Calculated properties

According to LAK on r2SCAN geometries, a Ga atom (bonded to 4 O; 3.94 Å from the defect) (the higher in coupling of 2 such) at interstitial H (charge +1; as a hydroxyl; nearest metals Zn at 2.7 Å, Zn at 2.7 Å, Zn at 2.7 Å, Zn at 3.5 Å and In at 3.8 Å) in low-density amorphous InGaZnO<sub>4</sub> (5.24 g/cm³) (remark: such values missed their lab check; a learned potential made the glass) has a quadrupole coupling C_Q of ⁷¹Ga of 10.8 MHz.